r2SCAN predicts that Ge migration by the interstitial mechanism in rhombohedral LaAlO3 [R-3c] (path: the lowest for long-range travel, charge 0) (remark: rough, as the host's stress is far from linear; depends on the cell's size; a rival form or path lies close; not checked against measurements) has a diffusion barrier at -1.5% volume change under isotropic (hydrostatic) strain of 2.162 eV, a diffusion barrier at +1.5% volume change under isotropic (hydrostatic) strain of 1.638 eV and a migration energy at +2% biaxial strain in the (001) plane of 1.170 eV.